Calculated properties

- periodic (111) heterostructure of alternating SrTiO3 and LaScO3 perovskite layers, 1:1 cation layers per repeat, no external stress: DFT (PBEsol) (remark: not checked against measurements) total energy minus the combined energy of 0.5 SrTiO3 and 0.5 LaScO3, each in the perovskite structure 14.2 meV per formula unit